| Compound | Case | Functional | Remark | Result |
|---|---|---|---|---|
| neutral Ba atom interacting with a neutral Ir atom in vacuum | Φ = V/V$_{C}$, with V$_{C}$ the bare-nucleus Coulomb repulsion, lowest electronic state found | scalar-relativistic r2SCAN | not checked against measurements; lacks spin-orbit coupling, which matters here | screening function (1.2 Å apart) 0.00245; screening function (1.3 Å apart) 0.00163; screening function (1.4 Å apart) 0.00106; screening function (1.5 Å apart) 0.000662; screening function (1.6 Å apart) 0.000381; screening function (1.8 Å apart) 5.31e-05 |
| neutral H atom interacting with a neutral Xe atom in vacuum | Φ = V/V$_{C}$, with V$_{C}$ the bare-nucleus Coulomb repulsion, lowest electronic state found | scalar-relativistic r2SCAN | not checked against measurements | screening function (0.6 Å apart) 0.0665; screening function (0.7 Å apart) 0.0494; screening function (0.8 Å apart) 0.0365; screening function (0.9 Å apart) 0.0268; screening function (1 Å apart) 0.0199; screening function (1.1 Å apart) 0.0149 |
| neutral Ni atom interacting with a neutral Kr atom in vacuum | Φ = V/V$_{C}$, with V$_{C}$ the bare-nucleus Coulomb repulsion, lowest electronic state found | scalar-relativistic r2SCAN | not checked against measurements | screening function (0.25 Å apart) 0.177; screening function (0.3 Å apart) 0.140; screening function (0.35 Å apart) 0.108; screening function (0.4 Å apart) 0.0851; screening function (0.45 Å apart) 0.0686; screening function (0.5 Å apart) 0.0558 |
| neutral Cr atom interacting with a neutral Ba atom in vacuum | Φ = V/V$_{C}$, with V$_{C}$ the bare-nucleus Coulomb repulsion, lowest electronic state found | scalar-relativistic r2SCAN | not checked against measurements | screening function (0.3 Å apart) 0.129; screening function (0.35 Å apart) 0.102; screening function (0.4 Å apart) 0.0818; screening function (0.45 Å apart) 0.0661; screening function (0.5 Å apart) 0.0527; screening function (0.6 Å apart) 0.0341 |
| neutral He atom interacting with a neutral La atom in vacuum | Φ = V/V$_{C}$, with V$_{C}$ the bare-nucleus Coulomb repulsion, lowest electronic state found | scalar-relativistic r2SCAN | not checked against measurements; r2SCAN's free La atom has a configuration that isn't the lowest in CCSD(T) | screening function (3.25 Å apart) 0.000110 |
| neutral Ni atom interacting with a neutral Xe atom in vacuum | Φ = V/V$_{C}$, with V$_{C}$ the bare-nucleus Coulomb repulsion, lowest electronic state found | scalar-relativistic r2SCAN | not checked against measurements | screening function (1.3 Å apart) 0.00233; screening function (1.4 Å apart) 0.00160; screening function (1.5 Å apart) 0.00108; screening function (1.6 Å apart) 0.000722; screening function (1.8 Å apart) 0.000302; screening function (2 Å apart) 0.000124 |
| an isolated pair of neutral F and Zn atoms | lowest electronic state found, the interaction energy over the bare nuclei's repulsion | scalar-relativistic r2SCAN | not checked against measurements | screening function (0.15 Å apart) 0.353; screening function (0.2 Å apart) 0.268; screening function (0.25 Å apart) 0.211; screening function (0.3 Å apart) 0.171; screening function (0.35 Å apart) 0.134; screening function (0.4 Å apart) 0.105 |
| neutral P atom interacting with a neutral Xe atom in vacuum | Φ = V/V$_{C}$, with V$_{C}$ the bare-nucleus Coulomb repulsion, lowest electronic state found | scalar-relativistic r2SCAN | not checked against measurements | screening function (2 Å apart) 0.000671; screening function (2.2 Å apart) 0.000414; screening function (2.4 Å apart) 0.000322; screening function (2.6 Å apart) 0.000262; screening function (2.8 Å apart) 0.000157; screening function (3 Å apart) 9.14e-05 |
| an isolated pair of neutral Ar and Ge atoms | lowest electronic state found, the interaction energy over the bare nuclei's repulsion | scalar-relativistic r2SCAN | not checked against measurements | screening function (0.5 Å apart) 0.0676; screening function (0.6 Å apart) 0.0440; screening function (0.7 Å apart) 0.0300; screening function (0.8 Å apart) 0.0216; screening function (0.9 Å apart) 0.0161; screening function (1 Å apart) 0.0120 |
| neutral Zn atom interacting with a neutral Ba atom in vacuum | Φ = V/V$_{C}$, with V$_{C}$ the bare-nucleus Coulomb repulsion, lowest electronic state found | scalar-relativistic r2SCAN | not checked against measurements | screening function (1.3 Å apart) 0.00272; screening function (1.4 Å apart) 0.00201; screening function (1.5 Å apart) 0.00148; screening function (1.6 Å apart) 0.00110; screening function (1.8 Å apart) 0.000616; screening function (2 Å apart) 0.000350 |
| neutral Mg atom interacting with a neutral P atom in vacuum | Φ = V/V$_{C}$, with V$_{C}$ the bare-nucleus Coulomb repulsion, lowest electronic state found | scalar-relativistic r2SCAN | not checked against measurements | screening function (0.9 Å apart) 0.0243; screening function (1 Å apart) 0.0184; screening function (1.1 Å apart) 0.0142; screening function (1.2 Å apart) 0.0111; screening function (1.3 Å apart) 0.00864; screening function (1.4 Å apart) 0.00664 |
| neutral H atom interacting with a neutral Si atom in vacuum | Φ = V/V$_{C}$, with V$_{C}$ the bare-nucleus Coulomb repulsion, lowest electronic state found | scalar-relativistic r2SCAN | not checked against measurements | screening function (1.2 Å apart) -0.0107 |
| neutral Sn atom interacting with a neutral Ta atom in vacuum | Φ = V/V$_{C}$, with V$_{C}$ the bare-nucleus Coulomb repulsion, lowest electronic state found | scalar-relativistic r2SCAN | not checked against measurements; lacks spin-orbit coupling, which matters here | screening function (1.1 Å apart) 0.00376; screening function (1.2 Å apart) 0.00269; screening function (1.3 Å apart) 0.00191; screening function (1.4 Å apart) 0.00135; screening function (1.5 Å apart) 0.000950; screening function (1.6 Å apart) 0.000660 |
| an isolated pair of neutral Y and Nb atoms | lowest electronic state found, the interaction energy over the bare nuclei's repulsion | scalar-relativistic r2SCAN | not checked against measurements | screening function (1.4 Å apart) 0.00188; screening function (1.5 Å apart) 0.00120; screening function (1.6 Å apart) 0.000715; screening function (1.8 Å apart) 0.000159; screening function (2 Å apart) -6.58e-05; screening function (2.2 Å apart) -0.000167 |
| an isolated pair of neutral Tc and Hf atoms | lowest electronic state found, the interaction energy over the bare nuclei's repulsion | scalar-relativistic r2SCAN | not checked against measurements | screening function (0.35 Å apart) 0.0812; screening function (0.4 Å apart) 0.0635; screening function (0.45 Å apart) 0.0499; screening function (0.5 Å apart) 0.0389; screening function (0.6 Å apart) 0.0245; screening function (0.7 Å apart) 0.0162 |
| neutral B atom interacting with a neutral Tl atom in vacuum | Φ = V/V$_{C}$, with V$_{C}$ the bare-nucleus Coulomb repulsion, lowest electronic state found | scalar-relativistic r2SCAN | not checked against measurements; lacks spin-orbit coupling, which matters here | screening function (0.8 Å apart) 0.0188; screening function (0.9 Å apart) 0.0131; screening function (1 Å apart) 0.00918; screening function (1.1 Å apart) 0.00646; screening function (1.2 Å apart) 0.00450; screening function (1.3 Å apart) 0.00306 |
| neutral Rb atom interacting with a neutral I atom in vacuum | Φ = V/V$_{C}$, with V$_{C}$ the bare-nucleus Coulomb repulsion, lowest electronic state found | scalar-relativistic r2SCAN | not checked against measurements | screening function (1.3 Å apart) 0.00399; screening function (1.4 Å apart) 0.00305; screening function (1.5 Å apart) 0.00233; screening function (1.6 Å apart) 0.00179; screening function (1.8 Å apart) 0.00103; screening function (2 Å apart) 0.000510 |
| neutral As atom interacting with a neutral Cd atom in vacuum | Φ = V/V$_{C}$, with V$_{C}$ the bare-nucleus Coulomb repulsion, lowest electronic state found | scalar-relativistic r2SCAN | not checked against measurements | screening function (1.3 Å apart) 0.00258; screening function (1.4 Å apart) 0.00180; screening function (1.5 Å apart) 0.00125; screening function (1.6 Å apart) 0.000863; screening function (1.8 Å apart) 0.000387; screening function (2 Å apart) 0.000150 |
| an isolated pair of neutral Pd and Sb atoms | lowest electronic state found, the interaction energy over the bare nuclei's repulsion | scalar-relativistic r2SCAN | not checked against measurements | screening function (2.4 Å apart) -0.000149 |
| neutral C atom interacting with a neutral Pd atom in vacuum | Φ = V/V$_{C}$, with V$_{C}$ the bare-nucleus Coulomb repulsion, lowest electronic state found | scalar-relativistic r2SCAN | not checked against measurements | screening function (1 Å apart) 0.00731; screening function (1.1 Å apart) 0.00409; screening function (1.2 Å apart) 0.00194; screening function (1.3 Å apart) 0.000489; screening function (1.4 Å apart) -0.000474; screening function (1.5 Å apart) -0.00109 |
| neutral Ne atom interacting with a neutral Pd atom in vacuum | Φ = V/V$_{C}$, with V$_{C}$ the bare-nucleus Coulomb repulsion, lowest electronic state found | scalar-relativistic r2SCAN | not checked against measurements | screening function (1.1 Å apart) 0.00757; screening function (1.2 Å apart) 0.00516; screening function (1.3 Å apart) 0.00348; screening function (1.4 Å apart) 0.00232; screening function (1.5 Å apart) 0.00153; screening function (1.6 Å apart) 0.00100 |
| neutral Nb atom interacting with a neutral Lu atom in vacuum | Φ = V/V$_{C}$, with V$_{C}$ the bare-nucleus Coulomb repulsion, lowest electronic state found | scalar-relativistic r2SCAN | not checked against measurements | screening function (0.35 Å apart) 0.0817; screening function (0.4 Å apart) 0.0640; screening function (0.45 Å apart) 0.0506; screening function (0.5 Å apart) 0.0398; screening function (0.6 Å apart) 0.0248; screening function (0.7 Å apart) 0.0163 |
| neutral N atom interacting with a neutral Mn atom in vacuum | Φ = V/V$_{C}$, with V$_{C}$ the bare-nucleus Coulomb repulsion, lowest electronic state found | scalar-relativistic r2SCAN | not checked against measurements | screening function (0.9 Å apart) 0.0107; screening function (1 Å apart) 0.00610; screening function (1.1 Å apart) 0.00303; screening function (1.2 Å apart) 0.000977; screening function (1.3 Å apart) -0.000306; screening function (1.4 Å apart) -0.00109 |